DFT results

Q: What does DFT-r2SCAN give for Y2ZnGeO6 [Pca2_1, #29]?
A: The magnetic moment per atom is 0.00 μB/atom.

Task: estimate the DFT-r2SCAN result for nickel carbide (Ni2C) [R-3m, #166] (remark: the magnetic order is undecided).
Answer: magnetic moment per atom 0.51 μB/atom

Q: What does DFT-r2SCAN give for Ba2RuTaO6 [Fm-3m]?
A: The magnetic moment per atom is 0.10 μB/atom.

Q: What does r2SCAN+rVV10 give for AuGeSe3 [P4/nmm, #129]?
A: The magnetic moment per atom is 0.00 μB/atom.

Task: estimate the r2SCAN+U result for BeMn2F6 [I41/acd].
Answer: magnetic moment per atom 0.00 μB/atom

Q: What does DFT-r2SCAN give for cobalt iridium boride (Co13Ir4B2) [Cmmm, #65]?
A: The magnetic moment per atom is 1.43 μB/atom.

Task: estimate the r2SCAN+U result for barium iron tantalum oxide (BaFeTaO5) [P-1, #2].
Answer: magnetic moment per atom 0.00 μB/atom

Q: What does r2SCAN+U give for silver vanadium oxide (AgV2O5) [C2, #5]?
A: The magnetic moment per atom is 0.00 μB/atom.

Task: estimate the r2SCAN+rVV10 result for francium potassium antimonide (Fr2KSb) [F-43m, #216].
Answer: magnetic moment per atom 0.00 μB/atom

Task: estimate the DFT-r2SCAN result for strontium zinc molybdenum nitride (SrZn2MoN4) [Pna2_1, #33].
Answer: magnetic moment per atom 0.00 μB/atom

Task: estimate the DFT-r2SCAN result for V3GaC [Cmcm].
Answer: magnetic moment per atom 0.00 μB/atom

Task: estimate the DFT-r2SCAN result for calcium yttrium phosphide (Ca2YP) [P4/nmm, #129].
Answer: magnetic moment per atom 0.12 μB/atom

Q: What does r2SCAN+rVV10 give for ScMoSbO6 [Cmmm, #65] (remark: the magnetic order is undecided)?
A: The magnetic moment per atom is 0.00 μB/atom.

Task: estimate the DFT-r2SCAN result for the La-Hf-Fe compound LaHfFe2 [P3m1, #156].
Answer: magnetic moment per atom 0.97 μB/atom

Task: estimate the DFT-r2SCAN result for half-Heusler YAuSn.
Answer: magnetic moment per atom 0.00 μB/atom

Q: What does DFT-r2SCAN give for barium titanium palladium arsenide (BaTi2PdAs4) [P6_3/mmc, #194]?
A: The magnetic moment per atom is 0.00 μB/atom.

Q: What does r2SCAN+U give for barium iron oxide (Ba2Fe6O11) [P-6, #174]?
A: The magnetic moment per atom is 0.00 μB/atom.

Q: What does DFT-r2SCAN give for magnesium indium oxide (MgInO2) [P4/nmm, #129]?
A: The magnetic moment per atom is 0.00 μB/atom.

Q: What does DFT-r2SCAN give for manganese zinc carbide (Mn2ZnC) [R-3m, #166] (remark: the magnetic order is undecided)?
A: The magnetic moment per atom is 1.24 μB/atom.

Q: What does DFT-r2SCAN give for niobium carbide (Nb7C2) [Pmn2_1, #31]?
A: The magnetic moment per atom is 0.00 μB/atom.

Task: estimate the DFT-r2SCAN result for yttrium iron beryllium silicide (YFe2BeSi) [I4mm, #107].
Answer: magnetic moment per atom 0.00 μB/atom

Task: estimate the DFT-r2SCAN result for cesium iron molybdenum oxide (CsFeMoO5) [P3_1, #144].
Answer: magnetic moment per atom 0.00 μB/atom

Task: estimate the r2SCAN+rVV10 result for magnesium cobalt sulfide (MgCoS2) [Pna2_1, #33].
Answer: magnetic moment per atom 0.00 μB/atom

Q: What does r2SCAN+rVV10 give for Rh2Pd3Bi4 [P63/mmc]?
A: The magnetic moment per atom is 0.00 μB/atom.